Simulation summary

Zr2Ti3NbN6 (P3m1), Sn substituting for Zr (site 1 of 2), 1 in 8
functional: DFT (LDA)
electronic DOS in a window of about ±0.4 eV centered on the Fermi energy: 0.393 states/eV per atom

Ag3 In1 (Pmmn, #59), (100) surface, film 9.4 angstroms in thickness
functional: hybrid DFT (HSE06)
computed electronic band gap: 0.00 eV

TiRu2Ni3Al4 (P4mm), (110) surface, 6.3 Å film
functional: hybrid DFT (HSE06)
electronic DOS in a window of about ±0.2 eV centered on the Fermi energy: 0.325 states/eV per atom

C4 Ti7 V1 (R3m, #160), Zr(Ti) defect (site 2 of 3), 7.14% Zr substitution
functional: hybrid DFT (HSE06)
electronic DOS in a window of about ±0.4 eV centered on the Fermi energy: 0.384 states/eV per atom

elpasolite Rb2NaCuF6
functional: DFT-PBEsol
net spin moment: 0.20 μB per atom

CsAgBr2 (P4/nmm), (100) surface, 10.4 Å film
functional: MS-B86bl
IP: 5.29 eV

Ge2 Si6 Ta1 Ti3 (C222, #21), neutral V(Ge) defect, 24-atom supercell, referenced to the pure elements
functional: hybrid DFT (HSE06)
remark: doubtful: it includes the strain energy of another functional's geometry
formation energy E_f: 2.26 eV

I1 K1 O6 Pt1 (P312, #149)
functional: DFT (r2SCAN)
cell volume per atom: 15.6 Å³/atom

Ga2 Po3 Te1 Zn1 (Cm, #8)
functional: PET-MAD-S 1.6 (machine-learned potential)
B0: 33 GPa

Cl3 Hg8 I1 N4 (P-3m1, #164)
functional: PET-OMat-S (machine-learned potential)
B0: 46 GPa

Au2 Ga2 Hf1 La1 (P-6m2, #187), (11-20) surface, film 8.9 angstroms in thickness
functional: HSE12s
computed electronic band gap: 0.00 eV

Ni1 Rh1 Sb2 Ti2 (R3m, #160)
functional: PBEsol+DMFT
largest long-lived d-shell local moment in the paramagnetic state: 0.364 μ_B
instantaneous d-shell moment (maximum over sites): 1.658 μ_B

Au1 Ru2 Sc3 (P4/mmm, #123), neutral C(i) defect, cell size N_atoms = 24
functional: hybrid DFT (HSE06)
electronic DOS in a window of about ±0.4 eV centered on the Fermi energy: 0.311 states/eV per atom

C1 Hf3 Ni1 (Cmcm, #63)
functional: DFT-PBEsol
computed electronic band gap: 0.00 eV

Ge1 O4 Pb2 (Pmc2_1, #26)
functional: MACE-MPA-0 (machine-learned potential)
remark: doubtful: it relaxed to a cell whose proportions differ from the given one's by over 8%
E_f: -1.23 eV atom⁻¹

Hf5 Si4 (P6_3/mcm, #193)
functional: hybrid DFT (HSE06)
E_f: -0.78 eV atom⁻¹